Computed values

crystal, space group, system, method, remark, specific surface energy [J m-2]
Ti2CSi, Pmn21, "(100) surface, 4.5 Å film", DFT-PBE, -, 2.29
ordered Ta0.5Nb0.5C, R-3m, "(10-10) surface plane, 3.7 Å film", DFT-PBE, -, 2.74
epsilon-FeSi-type NiSi, -, "(001) surface plane, 4.5 Å film", WC, doubtful: it includes the strain energy of another functional's geometry, 1.34
YScAl2N4 (yttrium scandium aluminum nitride), R-3m, "(11-20) surface plane, 4.7 Å film", DFT-PBE, doubtful: it includes the strain energy of another functional's geometry, 2.36
TaN, P63/mmc, "(10-10) surface, 7.5 Å film", r2SCAN+rVV10, doubtful: it includes the strain energy of another functional's geometry, 2.71
CoPtSi2, Pmn21, "(100) surface, 5.1 Å film", MACE-MPA-0 (machine-learned potential), -, 1.80
ZrPtSi, Pnma, "(010) surface, 5.9 Å film", MACE-MPA-0 (machine-learned potential), -, 2.09
SrBiO2Cl, Cmcm, "(100) surface, 11.4 Å film", r2SCAN+D3(BJ), doubtful: it includes the strain energy of another functional's geometry, 1.12